Relaxed structures from a DFT study of an ordered alloy with P on 1 of 16 Ge sites in Ge (Fd-3m); neutral Ge15P cell of symmetry F-43m, in shear on (111) along [11-2]

They can include metastable forms, forms that only their symmetry keeps from distorting, and reference structures, such as a clean host or a free molecule. Many lattices were held, and may come from another functional.

The crystal with its guest (Ge15P), relaxed in r2SCAN with the lattice free:
{"group": "R3m", "cell": {"a": 8.035, "c": 19.68}, "sites": [["Ge", "3a", 0, 0, 0.3751], ["Ge", "3a", 0, 0, 0.5], ["Ge", "3a", 0, 0, 0.8754], ["Ge", "9b", 0.0013, 0.5007, 0.9997], ["Ge", "9b", 0.1668, 0.3336, 0.2083], ["Ge", "9b", 0.1672, 0.3343, 0.7082], ["Ge", "9b", 0.1673, 0.3346, 0.8337], ["P", "3a", 0, 0, 0]]}

The crystal with its guest (Ge15P), relaxed in r2SCAN with its shear strain held at 1.4% and its other strains free:
{"group": "Cm", "cell": {"a": 13.865, "b": 8.034, "c": 8.09, "beta": 125.52}, "sites": [["Ge", "2a", 0.0008, 0, 0.5006], ["Ge", "2a", 0.3755, 0, 0.6255], ["Ge", "2a", 0.3755, 0.5, 0.6254], ["Ge", "2a", 0.3755, 0, 0.126], ["Ge", "2a", 0.3759, 0.5, 0.1258], ["Ge", "2a", 0.4989, 0, 0.9988], ["Ge", "2a", 0.4999, 0, 0.4998], ["Ge", "4b", 0.1248, 0.2487, 0.1251], ["Ge", "4b", 0.1252, 0.2502, 0.6254], ["Ge", "4b", 0.2498, 0.2488, 0.5006], ["Ge", "4b", 0.2498, 0.2489, 0.9987], ["P", "2a", 0.499, 0.5, 0.9984]]}

The crystal with its guest (Ge15P), relaxed in r2SCAN with its shear strain held at 3.5% and its other strains free:
{"group": "Cm", "cell": {"a": 13.797, "b": 8.035, "c": 8.174, "beta": 126.0}, "sites": [["Ge", "2a", 0.0006, 0, 0.5002], ["Ge", "2a", 0.3759, 0, 0.1267], ["Ge", "2a", 0.3759, 0, 0.6258], ["Ge", "2a", 0.3764, 0.5, 0.6253], ["Ge", "2a", 0.3766, 0.5, 0.1277], ["Ge", "2a", 0.4981, 0, 0.998], ["Ge", "2a", 0.4997, 0, 0.4995], ["Ge", "4b", 0.1248, 0.2483, 0.1253], ["Ge", "4b", 0.1258, 0.2502, 0.626], ["Ge", "4b", 0.2494, 0.2488, 0.9983], ["Ge", "4b", 0.2495, 0.2489, 0.5002], ["P", "2a", 0.4976, 0.5, 0.9972]]}

The crystal with its guest (Ge15P), relaxed in r2SCAN with its shear strain held at 7% and its other strains free:
{"group": "Cm", "cell": {"a": 13.695, "b": 8.037, "c": 8.312, "beta": 126.93}, "sites": [["Ge", "2a", 0.0002, 0, 0.4999], ["Ge", "2a", 0.3766, 0, 0.1277], ["Ge", "2a", 0.3767, 0, 0.6262], ["Ge", "2a", 0.3779, 0.5, 0.6259], ["Ge", "2a", 0.3781, 0.5, 0.1304], ["Ge", "2a", 0.4968, 0, 0.9965], ["Ge", "2a", 0.4993, 0, 0.499], ["Ge", "4b", 0.1249, 0.2478, 0.1254], ["Ge", "4b", 0.1267, 0.2502, 0.6269], ["Ge", "4b", 0.2488, 0.2487, 0.9976], ["Ge", "4b", 0.2489, 0.2488, 0.4995], ["P", "2a", 0.4956, 0.5, 0.9956]]}

The crystal with its guest (Ge15P), relaxed in r2SCAN with its shear strain held at 10.5% and its other strains free:
{"group": "Cm", "cell": {"a": 13.589, "b": 8.043, "c": 8.443, "beta": 127.87}, "sites": [["Ge", "2a", 0.3775, 0, 0.6267], ["Ge", "2a", 0.3776, 0, 0.129], ["Ge", "2a", 0.3791, 0.5, 0.6266], ["Ge", "2a", 0.3793, 0.5, 0.1322], ["Ge", "2a", 0.4955, 0, 0.995], ["Ge", "2a", 0.4991, 0, 0.4988], ["Ge", "2a", 0.4995, 0.5, 0.4992], ["Ge", "4b", 0.1253, 0.2474, 0.1257], ["Ge", "4b", 0.1276, 0.25, 0.6279], ["Ge", "4b", 0.2482, 0.2487, 0.4989], ["Ge", "4b", 0.2482, 0.2486, 0.9968], ["P", "2a", 0.4939, 0.5, 0.9939]]}

The crystal with its guest (Ge15P), relaxed in r2SCAN with its shear strain held at 14% and its other strains free:
{"group": "Cm", "cell": {"a": 13.492, "b": 8.05, "c": 8.572, "beta": 128.88}, "sites": [["Ge", "2a", 0.3783, 0, 0.6273], ["Ge", "2a", 0.3785, 0, 0.1301], ["Ge", "2a", 0.3802, 0.5, 0.6276], ["Ge", "2a", 0.3804, 0.5, 0.1331], ["Ge", "2a", 0.4943, 0, 0.9938], ["Ge", "2a", 0.4983, 0, 0.4981], ["Ge", "2a", 0.4984, 0.5, 0.4981], ["Ge", "4b", 0.1263, 0.2472, 0.1266], ["Ge", "4b", 0.1282, 0.2499, 0.6286], ["Ge", "4b", 0.2474, 0.2486, 0.4986], ["Ge", "4b", 0.2476, 0.2485, 0.9958], ["P", "2a", 0.4927, 0.5, 0.9926]]}

The crystal with its guest (Ge15P), relaxed in r2SCAN with its shear strain held at 17.5% and its other strains free:
{"group": "Cm", "cell": {"a": 13.411, "b": 8.072, "c": 8.706, "beta": 129.92}, "sites": [["Ge", "2a", 0.3799, 0, 0.6288], ["Ge", "2a", 0.3799, 0, 0.1319], ["Ge", "2a", 0.3804, 0.5, 0.1328], ["Ge", "2a", 0.3806, 0.5, 0.6282], ["Ge", "2a", 0.4932, 0, 0.9929], ["Ge", "2a", 0.4972, 0.5, 0.4967], ["Ge", "2a", 0.4983, 0, 0.4983], ["Ge", "4b", 0.127, 0.2468, 0.1272], ["Ge", "4b", 0.1292, 0.2493, 0.6295], ["Ge", "4b", 0.2466, 0.2479, 0.9947], ["Ge", "4b", 0.2468, 0.248, 0.4981], ["P", "2a", 0.4913, 0.5, 0.9914]]}

The crystal with its guest (Ge15P), relaxed in r2SCAN with its shear strain held at 21% and its other strains free:
{"group": "Cm", "cell": {"a": 13.325, "b": 8.099, "c": 8.83, "beta": 130.99}, "sites": [["Ge", "2a", 0.3807, 0.5, 0.6296], ["Ge", "2a", 0.3809, 0.5, 0.1323], ["Ge", "2a", 0.3812, 0, 0.6304], ["Ge", "2a", 0.3814, 0, 0.1328], ["Ge", "2a", 0.493, 0, 0.9927], ["Ge", "2a", 0.4949, 0.5, 0.4947], ["Ge", "2a", 0.4976, 0, 0.4974], ["Ge", "4b", 0.1285, 0.2465, 0.1287], ["Ge", "4b", 0.1294, 0.2487, 0.6298], ["Ge", "4b", 0.2458, 0.2475, 0.4977], ["Ge", "4b", 0.2459, 0.2475, 0.9935], ["P", "2a", 0.4909, 0.5, 0.991]]}

The crystal with its guest (Ge15P), relaxed in r2SCAN with its shear strain held at 24.5% and its other strains free:
{"group": "Cm", "cell": {"a": 13.256, "b": 8.128, "c": 8.959, "beta": 132.1}, "sites": [["Ge", "2a", 0.3811, 0.5, 0.6309], ["Ge", "2a", 0.3814, 0.5, 0.1317], ["Ge", "2a", 0.3826, 0, 0.6325], ["Ge", "2a", 0.3828, 0, 0.1341], ["Ge", "2a", 0.4925, 0, 0.9926], ["Ge", "2a", 0.4929, 0.5, 0.4926], ["Ge", "2a", 0.4967, 0, 0.4968], ["Ge", "4b", 0.1299, 0.2462, 0.1298], ["Ge", "4b", 0.1299, 0.2483, 0.6302], ["Ge", "4b", 0.2448, 0.2474, 0.4968], ["Ge", "4b", 0.2451, 0.2473, 0.9924], ["P", "2a", 0.4905, 0.5, 0.9904]]}

The crystal with its guest (Ge15P), relaxed in r2SCAN with its shear strain held at 28% and its other strains free:
{"group": "Cm", "cell": {"a": 13.201, "b": 8.153, "c": 9.089, "beta": 133.22}, "sites": [["Ge", "2a", 0.3823, 0.5, 0.1316], ["Ge", "2a", 0.3827, 0.5, 0.6335], ["Ge", "2a", 0.3836, 0, 0.634], ["Ge", "2a", 0.3837, 0, 0.1339], ["Ge", "2a", 0.4916, 0, 0.9915], ["Ge", "2a", 0.4916, 0.5, 0.4912], ["Ge", "2a", 0.4946, 0, 0.4945], ["Ge", "4b", 0.1306, 0.2485, 0.6308], ["Ge", "4b", 0.1316, 0.2462, 0.1317], ["Ge", "4b", 0.2437, 0.2476, 0.9911], ["Ge", "4b", 0.2438, 0.2477, 0.4961], ["P", "2a", 0.4904, 0.5, 0.9905]]}

The crystal with its guest (Ge15P), relaxed in r2SCAN with its shear strain held at 31.5% and its other strains free:
{"group": "Cm", "cell": {"a": 13.147, "b": 8.172, "c": 9.214, "beta": 134.38}, "sites": [["Ge", "2a", 0.3837, 0.5, 0.1318], ["Ge", "2a", 0.3847, 0.5, 0.6369], ["Ge", "2a", 0.3849, 0, 0.1341], ["Ge", "2a", 0.3852, 0, 0.6362], ["Ge", "2a", 0.4888, 0.5, 0.4883], ["Ge", "2a", 0.491, 0, 0.991], ["Ge", "2a", 0.4932, 0, 0.493], ["Ge", "4b", 0.1313, 0.2479, 0.6312], ["Ge", "4b", 0.1331, 0.2457, 0.1333], ["Ge", "4b", 0.2422, 0.2476, 0.9901], ["Ge", "4b", 0.2429, 0.2479, 0.4948], ["P", "2a", 0.4893, 0.5, 0.9897]]}

The crystal with its guest (Ge15P), relaxed in r2SCAN with its shear strain held at 35% and its other strains free:
{"group": "Cm", "cell": {"a": 13.084, "b": 8.19, "c": 9.178, "beta": 134.45}, "sites": [["Ge", "2a", 0.2468, 0, 0.3616], ["Ge", "2a", 0.2488, 0.5, 0.3621], ["Ge", "2a", 0.2507, 0, 0.8637], ["Ge", "2a", 0.2532, 0.5, 0.8668], ["Ge", "2a", 0.4998, 0.5, 0.5071], ["Ge", "2a", 0.4998, 0, 0.5148], ["Ge", "2a", 0.4999, 0, 0.01], ["Ge", "4b", 0.0002, 0.2453, 0.8656], ["Ge", "4b", 0.2481, 0.2524, 0.5072], ["Ge", "4b", 0.2522, 0.2479, 0.0105], ["Ge", "4b", 0.4999, 0.2469, 0.3676], ["P", "2a", 0.0002, 0, 0.0121]]}

The crystal with its guest (Ge15P), relaxed in r2SCAN with its shear strain held at 42% and its other strains free:
{"group": "Cm", "cell": {"a": 12.943, "b": 8.184, "c": 8.771, "beta": 132.04}, "sites": [["Ge", "2a", 0.0002, 0, 0.5116], ["Ge", "2a", 0.0004, 0.5, 0.0149], ["Ge", "2a", 0.0013, 0.5, 0.5238], ["Ge", "2a", 0.2445, 0, 0.354], ["Ge", "2a", 0.2484, 0.5, 0.3561], ["Ge", "2a", 0.2505, 0, 0.858], ["Ge", "2a", 0.2556, 0.5, 0.8671], ["Ge", "4b", 0.2481, 0.2522, 0.5096], ["Ge", "4b", 0.2526, 0.2471, 0.0149], ["Ge", "4b", 0.4995, 0.2552, 0.8608], ["Ge", "4b", 0.4997, 0.2457, 0.3652], ["P", "2a", 0.4994, 0.5, 0.0136]]}

The crystal with its guest (Ge15P), relaxed in r2SCAN with its shear strain held at 45.5% and its other strains free:
{"group": "Cm", "cell": {"a": 12.886, "b": 8.167, "c": 8.573, "beta": 130.83}, "sites": [["Ge", "2a", 0.0006, 0.5, 0.0185], ["Ge", "2a", 0.0027, 0.5, 0.5284], ["Ge", "2a", 0.2441, 0, 0.3491], ["Ge", "2a", 0.2487, 0.5, 0.3542], ["Ge", "2a", 0.2497, 0, 0.8538], ["Ge", "2a", 0.2561, 0.5, 0.867], ["Ge", "2a", 0.4999, 0.5, 0.5128], ["Ge", "4b", 0.2484, 0.2514, 0.5119], ["Ge", "4b", 0.2525, 0.2463, 0.0182], ["Ge", "4b", 0.4991, 0.2559, 0.8581], ["Ge", "4b", 0.5, 0.2452, 0.3626], ["P", "2a", 0.4982, 0.5, 0.0148]]}

The crystal with its guest (Ge15P), relaxed in r2SCAN with its shear strain held at 38.5% and its other strains free:
{"group": "Cm", "cell": {"a": 13.002, "b": 8.207, "c": 8.964, "beta": 133.25}, "sites": [["Ge", "2a", 0, 0.5, 0.0113], ["Ge", "2a", 0.0001, 0, 0.5091], ["Ge", "2a", 0.0003, 0.5, 0.5189], ["Ge", "2a", 0.2456, 0, 0.3584], ["Ge", "2a", 0.2485, 0.5, 0.3594], ["Ge", "2a", 0.2508, 0, 0.8619], ["Ge", "2a", 0.2544, 0.5, 0.8672], ["Ge", "4b", 0.248, 0.2524, 0.5081], ["Ge", "4b", 0.2524, 0.2476, 0.0126], ["Ge", "4b", 0.4998, 0.2463, 0.3668], ["Ge", "4b", 0.4999, 0.2549, 0.8632], ["P", "2a", 0.4999, 0.5, 0.0126]]}

The crystal with its guest (Ge15P), relaxed in PBEsol with the lattice free:
{"group": "F-43m", "cell": {"a": 11.345}, "sites": [["Ge", "4b", 0, 0, 0.5], ["Ge", "16e", 0.1245, 0.1245, 0.1245], ["Ge", "16e", 0.1248, 0.1248, 0.6248], ["Ge", "24g", 0.0012, 0.25, 0.75], ["P", "4a", 0, 0, 0]]}

The crystal with its guest (Ge15P), relaxed in PBEsol with its shear strain held at 1.4% and its other strains free:
{"group": "Cm", "cell": {"a": 13.834, "b": 8.024, "c": 8.071, "beta": 125.56}, "sites": [["Ge", "2a", 0.001, 0, 0.5008], ["Ge", "2a", 0.3755, 0, 0.6253], ["Ge", "2a", 0.3755, 0, 0.126], ["Ge", "2a", 0.3756, 0.5, 0.6257], ["Ge", "2a", 0.376, 0.5, 0.1256], ["Ge", "2a", 0.4986, 0, 0.9986], ["Ge", "2a", 0.4999, 0, 0.4999], ["Ge", "4b", 0.1246, 0.2486, 0.1249], ["Ge", "4b", 0.1252, 0.2503, 0.6253], ["Ge", "4b", 0.2498, 0.2488, 0.5008], ["Ge", "4b", 0.2499, 0.2487, 0.9987], ["P", "2a", 0.4991, 0.5, 0.9986]]}

The crystal with its guest (Ge15P), relaxed in PBEsol with its shear strain held at 3.5% and its other strains free:
{"group": "Cm", "cell": {"a": 13.77, "b": 8.021, "c": 8.157, "beta": 126.03}, "sites": [["Ge", "2a", 0.0007, 0, 0.5005], ["Ge", "2a", 0.376, 0, 0.6259], ["Ge", "2a", 0.3761, 0, 0.1269], ["Ge", "2a", 0.3764, 0.5, 0.6257], ["Ge", "2a", 0.3767, 0.5, 0.1274], ["Ge", "2a", 0.4981, 0, 0.9979], ["Ge", "2a", 0.4996, 0, 0.4995], ["Ge", "4b", 0.1248, 0.2482, 0.1252], ["Ge", "4b", 0.1258, 0.2503, 0.626], ["Ge", "4b", 0.2494, 0.2487, 0.5002], ["Ge", "4b", 0.2495, 0.2486, 0.9982], ["P", "2a", 0.4976, 0.5, 0.9972]]}

The crystal with its guest (Ge15P), relaxed in PBEsol with its shear strain held at 7% and its other strains free:
{"group": "Cm", "cell": {"a": 13.663, "b": 8.027, "c": 8.292, "beta": 126.94}, "sites": [["Ge", "2a", 0.0004, 0, 0.5], ["Ge", "2a", 0.3768, 0, 0.6262], ["Ge", "2a", 0.3769, 0, 0.1282], ["Ge", "2a", 0.3778, 0.5, 0.6262], ["Ge", "2a", 0.378, 0.5, 0.1299], ["Ge", "2a", 0.4966, 0, 0.9963], ["Ge", "2a", 0.4993, 0, 0.4991], ["Ge", "4b", 0.1249, 0.2478, 0.1253], ["Ge", "4b", 0.1268, 0.2503, 0.6271], ["Ge", "4b", 0.2488, 0.2486, 0.4994], ["Ge", "4b", 0.2488, 0.2485, 0.9975], ["P", "2a", 0.4957, 0.5, 0.9955]]}

The crystal with its guest (Ge15P), relaxed in PBEsol with its shear strain held at 10.5% and its other strains free:
{"group": "Cm", "cell": {"a": 13.556, "b": 8.042, "c": 8.421, "beta": 127.9}, "sites": [["Ge", "2a", 0.3777, 0, 0.6268], ["Ge", "2a", 0.3778, 0, 0.1295], ["Ge", "2a", 0.379, 0.5, 0.6272], ["Ge", "2a", 0.379, 0.5, 0.1312], ["Ge", "2a", 0.4953, 0, 0.995], ["Ge", "2a", 0.4991, 0, 0.4989], ["Ge", "2a", 0.4995, 0.5, 0.4991], ["Ge", "4b", 0.1253, 0.2475, 0.1257], ["Ge", "4b", 0.1276, 0.25, 0.6279], ["Ge", "4b", 0.2481, 0.2483, 0.9966], ["Ge", "4b", 0.2481, 0.2485, 0.4989], ["P", "2a", 0.4942, 0.5, 0.9941]]}

The crystal with its guest (Ge15P), relaxed in PBEsol with its shear strain held at 14% and its other strains free:
{"group": "Cm", "cell": {"a": 13.463, "b": 8.053, "c": 8.553, "beta": 128.9}, "sites": [["Ge", "2a", 0.3789, 0, 0.6278], ["Ge", "2a", 0.379, 0, 0.1307], ["Ge", "2a", 0.3798, 0.5, 0.6281], ["Ge", "2a", 0.3799, 0.5, 0.1318], ["Ge", "2a", 0.4943, 0, 0.9939], ["Ge", "2a", 0.4982, 0.5, 0.4977], ["Ge", "2a", 0.4986, 0, 0.4983], ["Ge", "4b", 0.1263, 0.2472, 0.1267], ["Ge", "4b", 0.1283, 0.2496, 0.6287], ["Ge", "4b", 0.2473, 0.248, 0.9955], ["Ge", "4b", 0.2473, 0.2482, 0.4985], ["P", "2a", 0.4929, 0.5, 0.9927]]}

The crystal with its guest (Ge15P), relaxed in PBEsol with its shear strain held at 17.5% and its other strains free:
{"group": "Cm", "cell": {"a": 13.377, "b": 8.071, "c": 8.682, "beta": 129.95}, "sites": [["Ge", "2a", 0.3802, 0, 0.6292], ["Ge", "2a", 0.3803, 0, 0.132], ["Ge", "2a", 0.3805, 0.5, 0.1318], ["Ge", "2a", 0.3805, 0.5, 0.6294], ["Ge", "2a", 0.4933, 0, 0.9929], ["Ge", "2a", 0.4965, 0.5, 0.496], ["Ge", "2a", 0.4981, 0, 0.4978], ["Ge", "4b", 0.1274, 0.2469, 0.1278], ["Ge", "4b", 0.129, 0.2491, 0.6294], ["Ge", "4b", 0.2465, 0.2477, 0.9943], ["Ge", "4b", 0.2465, 0.2478, 0.498], ["P", "2a", 0.4918, 0.5, 0.9917]]}

The crystal with its guest (Ge15P), relaxed in PBEsol with its shear strain held at 21% and its other strains free:
{"group": "Cm", "cell": {"a": 13.293, "b": 8.091, "c": 8.808, "beta": 131.02}, "sites": [["Ge", "2a", 0.3811, 0.5, 0.1314], ["Ge", "2a", 0.3812, 0.5, 0.6312], ["Ge", "2a", 0.3817, 0, 0.631], ["Ge", "2a", 0.3819, 0, 0.1333], ["Ge", "2a", 0.4925, 0, 0.9922], ["Ge", "2a", 0.4943, 0.5, 0.4939], ["Ge", "2a", 0.4972, 0, 0.497], ["Ge", "4b", 0.1289, 0.2466, 0.1291], ["Ge", "4b", 0.1297, 0.2485, 0.6301], ["Ge", "4b", 0.2454, 0.2476, 0.4972], ["Ge", "4b", 0.2455, 0.2475, 0.993], ["P", "2a", 0.4912, 0.5, 0.9912]]}

The crystal with its guest (Ge15P), relaxed in PBEsol with its shear strain held at 24.5% and its other strains free:
{"group": "Cm", "cell": {"a": 13.225, "b": 8.109, "c": 8.936, "beta": 132.13}, "sites": [["Ge", "2a", 0.3818, 0.5, 0.1308], ["Ge", "2a", 0.3822, 0.5, 0.6334], ["Ge", "2a", 0.3834, 0, 0.6332], ["Ge", "2a", 0.3834, 0, 0.1343], ["Ge", "2a", 0.4918, 0.5, 0.4912], ["Ge", "2a", 0.4918, 0, 0.9917], ["Ge", "2a", 0.4961, 0, 0.4958], ["Ge", "4b", 0.1302, 0.2478, 0.6306], ["Ge", "4b", 0.1305, 0.2463, 0.1308], ["Ge", "4b", 0.2442, 0.2473, 0.9917], ["Ge", "4b", 0.2443, 0.2474, 0.4963], ["P", "2a", 0.4908, 0.5, 0.9908]]}

The crystal with its guest (Ge15P), relaxed in PBEsol with its shear strain held at 28% and its other strains free:
{"group": "Cm", "cell": {"a": 13.156, "b": 8.132, "c": 9.059, "beta": 133.26}, "sites": [["Ge", "2a", 0.3834, 0.5, 0.1307], ["Ge", "2a", 0.3838, 0.5, 0.6367], ["Ge", "2a", 0.3849, 0, 0.6353], ["Ge", "2a", 0.385, 0, 0.1352], ["Ge", "2a", 0.4882, 0.5, 0.4877], ["Ge", "2a", 0.4911, 0, 0.991], ["Ge", "2a", 0.495, 0, 0.4948], ["Ge", "4b", 0.1308, 0.247, 0.6311], ["Ge", "4b", 0.1323, 0.246, 0.1324], ["Ge", "4b", 0.243, 0.2474, 0.9906], ["Ge", "4b", 0.2431, 0.2476, 0.4951], ["P", "2a", 0.4903, 0.5, 0.9903]]}

The crystal with its guest (Ge15P), relaxed in PBEsol with its shear strain held at 31.5% and its other strains free:
{"group": "Cm", "cell": {"a": 13.101, "b": 8.145, "c": 9.183, "beta": 134.42}, "sites": [["Ge", "2a", 0.3856, 0.5, 0.1312], ["Ge", "2a", 0.3857, 0.5, 0.6402], ["Ge", "2a", 0.3865, 0, 0.6371], ["Ge", "2a", 0.3867, 0, 0.1362], ["Ge", "2a", 0.4837, 0.5, 0.4835], ["Ge", "2a", 0.4901, 0, 0.99], ["Ge", "2a", 0.4937, 0, 0.4937], ["Ge", "4b", 0.1313, 0.2459, 0.6314], ["Ge", "4b", 0.1344, 0.246, 0.1345], ["Ge", "4b", 0.2416, 0.2478, 0.4938], ["Ge", "4b", 0.2417, 0.2477, 0.9894], ["P", "2a", 0.49, 0.5, 0.9899]]}

The crystal with its guest (Ge15P), relaxed in PBEsol with its shear strain held at 35% and its other strains free:
{"group": "Cm", "cell": {"a": 13.031, "b": 8.152, "c": 9.135, "beta": 134.43}, "sites": [["Ge", "2a", 0.0001, 0, 0.5076], ["Ge", "2a", 0.0001, 0.5, 0.5214], ["Ge", "2a", 0.244, 0, 0.3567], ["Ge", "2a", 0.2494, 0.5, 0.3603], ["Ge", "2a", 0.2505, 0, 0.8615], ["Ge", "2a", 0.2559, 0.5, 0.869], ["Ge", "2a", 0.5, 0, 0.0112], ["Ge", "4b", 0, 0.2553, 0.368], ["Ge", "4b", 0.2475, 0.2525, 0.5073], ["Ge", "4b", 0.2526, 0.2475, 0.0128], ["Ge", "4b", 0.4999, 0.2541, 0.8629], ["P", "2a", 0.4999, 0.5, 0.0103]]}

The crystal with its guest (Ge15P), relaxed in PBEsol with its shear strain held at 38.5% and its other strains free:
{"group": "Cm", "cell": {"a": 12.973, "b": 8.131, "c": 8.937, "beta": 133.28}, "sites": [["Ge", "2a", 0.0001, 0.5, 0.0153], ["Ge", "2a", 0.0001, 0, 0.5098], ["Ge", "2a", 0.0006, 0.5, 0.5276], ["Ge", "2a", 0.2418, 0, 0.3516], ["Ge", "2a", 0.2496, 0.5, 0.3572], ["Ge", "2a", 0.2498, 0, 0.8576], ["Ge", "2a", 0.258, 0.5, 0.869], ["Ge", "4b", 0.2474, 0.2523, 0.509], ["Ge", "4b", 0.253, 0.2473, 0.0152], ["Ge", "4b", 0.4997, 0.2533, 0.86], ["Ge", "4b", 0.5, 0.2434, 0.3668], ["P", "2a", 0.4997, 0.5, 0.0099]]}

The crystal with its guest (Ge15P), relaxed in PBEsol with its shear strain held at 25.83% and its other strains free:
{"group": "Cm", "cell": {"a": 13.192, "b": 8.117, "c": 8.979, "beta": 132.56}, "sites": [["Ge", "2a", 0.3823, 0.5, 0.1306], ["Ge", "2a", 0.3826, 0.5, 0.6345], ["Ge", "2a", 0.384, 0, 0.6339], ["Ge", "2a", 0.3841, 0, 0.1349], ["Ge", "2a", 0.4904, 0.5, 0.4899], ["Ge", "2a", 0.4915, 0, 0.9914], ["Ge", "2a", 0.4958, 0, 0.4956], ["Ge", "4b", 0.1305, 0.2475, 0.6308], ["Ge", "4b", 0.1312, 0.2462, 0.1313], ["Ge", "4b", 0.2438, 0.2473, 0.9913], ["Ge", "4b", 0.2438, 0.2475, 0.4958], ["P", "2a", 0.4906, 0.5, 0.9906]]}

The crystal with its guest (Ge15P), relaxed in RPBE with the lattice free:
{"group": "F-43m", "cell": {"a": 11.638}, "sites": [["Ge", "4b", 0, 0, 0.5], ["Ge", "16e", 0.1244, 0.1244, 0.8756], ["Ge", "16e", 0.1248, 0.1248, 0.3752], ["Ge", "24g", 0.0013, 0.25, 0.25], ["P", "4a", 0, 0, 0]]}

The crystal with its guest (Ge15P), relaxed in RPBE with its shear strain held at 1.4% and its other strains free:
{"group": "Cm", "cell": {"a": 14.185, "b": 8.229, "c": 8.279, "beta": 125.47}, "sites": [["Ge", "2a", 0.0011, 0, 0.5009], ["Ge", "2a", 0.3754, 0, 0.126], ["Ge", "2a", 0.3754, 0, 0.6253], ["Ge", "2a", 0.3757, 0.5, 0.6265], ["Ge", "2a", 0.3761, 0.5, 0.1253], ["Ge", "2a", 0.4985, 0, 0.9984], ["Ge", "2a", 0.4998, 0, 0.4997], ["Ge", "4b", 0.1245, 0.2484, 0.1248], ["Ge", "4b", 0.1251, 0.2503, 0.6253], ["Ge", "4b", 0.2498, 0.2486, 0.501], ["Ge", "4b", 0.2498, 0.2486, 0.9984], ["P", "2a", 0.4994, 0.5, 0.9989]]}

The crystal with its guest (Ge15P), relaxed in RPBE with its shear strain held at 3.5% and its other strains free:
{"group": "Cm", "cell": {"a": 14.123, "b": 8.235, "c": 8.371, "beta": 125.91}, "sites": [["Ge", "2a", 0.0008, 0, 0.5005], ["Ge", "2a", 0.3759, 0, 0.6259], ["Ge", "2a", 0.3759, 0, 0.1267], ["Ge", "2a", 0.3762, 0.5, 0.6261], ["Ge", "2a", 0.3767, 0.5, 0.1267], ["Ge", "2a", 0.4981, 0, 0.9978], ["Ge", "2a", 0.4997, 0, 0.4994], ["Ge", "4b", 0.1247, 0.2478, 0.1252], ["Ge", "4b", 0.1255, 0.2502, 0.6259], ["Ge", "4b", 0.2495, 0.2485, 0.5005], ["Ge", "4b", 0.2495, 0.2485, 0.998], ["P", "2a", 0.4983, 0.5, 0.9977]]}

The crystal with its guest (Ge15P), relaxed in RPBE with its shear strain held at 7% and its other strains free:
{"group": "Cm", "cell": {"a": 14.024, "b": 8.235, "c": 8.516, "beta": 126.84}, "sites": [["Ge", "2a", 0.3767, 0, 0.6265], ["Ge", "2a", 0.3768, 0, 0.1277], ["Ge", "2a", 0.3774, 0.5, 0.6266], ["Ge", "2a", 0.3777, 0.5, 0.1285], ["Ge", "2a", 0.497, 0, 0.9967], ["Ge", "2a", 0.4992, 0, 0.499], ["Ge", "2a", 0.5, 0.5, 0.4995], ["Ge", "4b", 0.1253, 0.2472, 0.1257], ["Ge", "4b", 0.1262, 0.2501, 0.6265], ["Ge", "4b", 0.2489, 0.2484, 0.5003], ["Ge", "4b", 0.249, 0.2483, 0.997], ["P", "2a", 0.4967, 0.5, 0.9967]]}

The crystal with its guest (Ge15P), relaxed in RPBE with its shear strain held at 10.5% and its other strains free:
{"group": "Cm", "cell": {"a": 13.917, "b": 8.246, "c": 8.652, "beta": 127.78}, "sites": [["Ge", "2a", 0.3774, 0, 0.6271], ["Ge", "2a", 0.3775, 0, 0.1287], ["Ge", "2a", 0.3785, 0.5, 0.6275], ["Ge", "2a", 0.3786, 0.5, 0.1299], ["Ge", "2a", 0.496, 0, 0.9955], ["Ge", "2a", 0.499, 0, 0.4987], ["Ge", "2a", 0.4992, 0.5, 0.4988], ["Ge", "4b", 0.1255, 0.2469, 0.126], ["Ge", "4b", 0.1269, 0.2498, 0.6273], ["Ge", "4b", 0.2484, 0.2481, 0.9962], ["Ge", "4b", 0.2485, 0.2483, 0.4997], ["P", "2a", 0.4952, 0.5, 0.9952]]}

The crystal with its guest (Ge15P), relaxed in RPBE with its shear strain held at 14% and its other strains free:
{"group": "Cm", "cell": {"a": 13.815, "b": 8.265, "c": 8.784, "beta": 128.78}, "sites": [["Ge", "2a", 0.3783, 0, 0.6279], ["Ge", "2a", 0.3784, 0, 0.1297], ["Ge", "2a", 0.3793, 0.5, 0.1305], ["Ge", "2a", 0.3793, 0.5, 0.6284], ["Ge", "2a", 0.495, 0, 0.9946], ["Ge", "2a", 0.498, 0.5, 0.4975], ["Ge", "2a", 0.4987, 0, 0.4983], ["Ge", "4b", 0.1262, 0.2467, 0.1267], ["Ge", "4b", 0.1275, 0.2494, 0.6279], ["Ge", "4b", 0.2477, 0.2479, 0.9953], ["Ge", "4b", 0.2479, 0.2481, 0.4995], ["P", "2a", 0.4941, 0.5, 0.9942]]}

The crystal with its guest (Ge15P), relaxed in RPBE with its shear strain held at 17.5% and its other strains free:
{"group": "Cm", "cell": {"a": 13.727, "b": 8.273, "c": 8.917, "beta": 129.83}, "sites": [["Ge", "2a", 0.3797, 0, 0.6292], ["Ge", "2a", 0.3798, 0, 0.131], ["Ge", "2a", 0.3799, 0.5, 0.6292], ["Ge", "2a", 0.38, 0.5, 0.1308], ["Ge", "2a", 0.494, 0, 0.9936], ["Ge", "2a", 0.4965, 0.5, 0.4961], ["Ge", "2a", 0.498, 0, 0.4977], ["Ge", "4b", 0.1275, 0.2464, 0.1279], ["Ge", "4b", 0.1282, 0.249, 0.6285], ["Ge", "4b", 0.2469, 0.2476, 0.9941], ["Ge", "4b", 0.2469, 0.2477, 0.4991], ["P", "2a", 0.4932, 0.5, 0.9933]]}
